Computed values

- α-cristobalite SiO2(101) with 4.9 single silanols per nm², band of the O-H stretch of OH bonded to Hf (the 3rd highest in wavenumber of 3 such; one mode per cell) at the reacting site before the step Hf-O-H* + InMe3 → Hf-O-InMe2* + CH4 (earlier: HfCl4 binds at O-H and loses Cl as HCl, then H2O replaces the grafted group's Cl with OH, releasing HCl (three times)), 1.6 nm² cell: r2SCAN+rVV10 (remark: such values missed their lab check in r2SCAN+rVV10) harm. freq. 3807 1/cm, anharmonic wavenumber ν̃_anh (Morse approximation) 3623 1/cm, harmonic wavenumber with deuterium substituted for hydrogen 2771 1/cm
- otherwise H-passivated (110) surface of Ge, band of the bend of GeH bonded to three Ge (2 modes per cell) beside the reacting site before the step AsH3(g) → AsH2* + H* (at two bonded surface atoms (bare Ge and bare Ge)), simulation cell of 1.4 nm²: rev-vdW-DF2 harmonic vibrational frequency (intensity-weighted average) 547 1/cm
- 4H-SiC [P63mc], P on Si's site next to Sc on Si's site, 4H polytype, charge 0, C1 symmetry, local vibrational mode: the only one, mostly of atoms other than the defect's P, in a phonon gap: PBEsol at r2SCAN's lattice (remark: its lab check passed, but had no case like this) harm. freq. 675 1/cm
- hydroxylated m-HfO₂(1̄11) with 2.3 terminal and 2.3 bridging OH groups per nm², band of the bend of OH bonded to two Hf (the higher in wavenumber of 2 such; 2 modes per cell) at the reacting site before the step O-H* + Si(nPr)Cl3 → O-Si(nPr)Cl2* + HCl, simulation cell of 1.3 nm²: rev-vdW-DF2 (remark: such values missed their lab check in r2SCAN+rVV10) harmonic vibrational frequency (intensity-weighted average) 1075 1/cm
- GaN(101̄0) (bare), band of the skeletal bend at N bonded to two C and two Ga (mixed with the skeletal bend at Ga bonded to four N; rock of CH3 bonded to N; the higher in wavenumber of 2 such; one mode per cell) at the reacting site after the step Hf(NMe2)4 → Hf(NMe2)3* + NMe2*, simulation cell of 1.0 nm²: PBEsol (remark: the product may have lower forms) harm. freq. 490 1/cm
- monoclinic Ga₂O₃, Ca_Ga–N_O center, charge +3, at a 6-fold site of Ga and a 3-fold site of O, C1 symmetry, local vibrational mode: the highest of 2: HSE06 at r2SCAN's lattice (remark: its lab check passed, but had no case like this) harm. freq. 1167 1/cm
- otherwise clean Si0.75Ge0.25(001)-2×1, band of the Si-H stretch of SiH bonded to three Si (one mode per cell) at the reacting site before the step Cl* + H* → HCl(g) (at the two atoms of one dimer (Si-Cl and Si-H)), simulation cell of 2.4 nm²: PBEsol harm. freq. 2107 1/cm
- (0001) surface of β-Si₃N₄ bearing 6.0 OH and 6.0 NH per square nanometer, gain peak (mostly the antisymmetric deformation of CH3 bonded to Si) in the infrared difference spectrum (after less before, reacting groups only, field normal to the surface, 20 cm-1 line width) of the step O-H* + SiMe3(NMe2) → O-SiMe3* + HNMe2, simulation cell of 1.5 nm²: r2SCAN+rVV10 (remark: such values missed their lab check in r2SCAN+rVV10; the product may have lower forms) harm. freq. 1464 1/cm
- clean Ru(0001), gain peak (mostly the C-H stretch of CH3 bonded to C; the higher in wavenumber of 2 such) in the infrared difference spectrum (after less before, reacting groups only, field normal to the surface, 20 cm-1 line width) of the step Cu(acac)2 → Cu(acac)* + acac*, simulation cell of 1.0 nm²: r2SCAN+rVV10 (remark: such values missed their lab check in r2SCAN+rVV10; the product may have lower forms) harm. freq. 2990 1/cm
- clean W(110), band of the antisymmetric N-C stretch of CH3 bonded to N (mixed with the rock of CH3 bonded to N; the lower in wavenumber of 2 such; one mode per cell) at the reacting site after the step SiMe3(NMe2) → SiMe3* + NMe2*, simulation cell of 1.1 nm²: r2SCAN+rVV10 (remark: such values missed their lab check in r2SCAN+rVV10; the product may have lower forms) harm. freq. 1015 1/cm, harmonic wavenumber with deuterium substituted for hydrogen 794 1/cm
- hydroxylated hexagonal La₂O₃(0001) surface with 10.0 OH/nm², band of the O-H stretch of hydrogen-bonded OH bonded to Hf and two La (one mode per cell) at the reacting site before the step O-H* + O-HfCl3* → (O)2HfCl2* + HCl (earlier: HfCl4 binds at O-H and loses Cl as HCl), simulation cell of 1.2 nm²: rev-vdW-DF2 (remark: such values missed their lab check in r2SCAN+rVV10; one of several forms of this termination) harm. freq. 3433 1/cm
- otherwise H-passivated (110) surface of Si, band of the Si-H stretch of SiH bonded to three Si (2 modes per cell) beside the reacting site before the step Ge2H6(g) → GeH3* + GeH3* (at two bonded surface atoms (bare Si and bare Ge)), simulation cell of 1.3 nm²: rev-vdW-DF2 harmonic vibrational frequency (intensity-weighted average) 2064 1/cm
- clean Mo(110), band of the Ti-Cl stretch of Cl bonded to Mo and Ti (one mode per cell) at the reacting site after the step TiCl2* → TiCl* + Cl* (earlier: TiCl4 dissociates at its bond to Cl, then the fragment gives Cl to the face), simulation cell of 1.1 nm²: PBEsol (remark: such values missed their lab check in r2SCAN+rVV10; the product may have lower forms) harm. freq. 334 1/cm
- clean Co(0001), band of the C-H stretch of CH bonded to two C (2 modes per cell) at the reacting site after the step aniline → NHPh* + H* (aniline dissociates at a bond to H), simulation cell of 0.8 nm²: rev-vdW-DF2 (remark: such values missed their lab check in r2SCAN+rVV10; the product may have lower forms) harmonic vibrational frequency (intensity-weighted average) 2989 1/cm
- C-type Y₂O₃, N_O–Si_Y center, charge 0, C1 symmetry, local vibrational mode: the 3rd highest of 4: r2SCAN (remark: its lab check passed, but had no case like this) harm. freq. 702 1/cm, localised-mode wavenumber in the harmonic approximation for ¹⁵N rather than ¹⁴N on the defect's N site 701 1/cm, harmonic vibrational frequency with silicon-30 substituted for the defect's silicon-28 atom 695 1/cm, ω_harm (¹⁶O→¹⁸O, one O at 1.72 Å from defect Si) 685 1/cm
- zinc-blende GaP [F4̄3m], N_P–S_P center, charge +1, Cs symmetry, local vibrational mode: the 2nd highest of 3: PBEsol at r2SCAN's lattice harmonic frequency calculated in the 64-atom host supercell with one k-point 468 1/cm
- hydroxylated α-Al2O3(0001), with 15.3 bridging OH per nm², band of the bend of OH bonded to two Al (the 2nd highest in wavenumber of 3 such; one mode per cell) at the reacting site after the step O-H* + (O)2HfCl2* → (O)3HfCl* + HCl (earlier: HfCl4 binds at O-H and loses Cl as HCl, then the grafted group loses Cl as HCl to another O-H), 1.4 nm² cell: rev-vdW-DF2 (remark: such values missed their lab check in r2SCAN+rVV10; the product may have lower forms) harm. freq. 832 1/cm
- wurtzite AlN [P63mc], Y on Al's site next to interstitial H, charge -1, Cs symmetry, local vibrational mode: the highest of 3, mainly a stretch of Y-H: r2SCAN harm. freq. 1771 1/cm, wavenumber ν̃ in the harmonic approximation for ²H on the defect's H site 1265 1/cm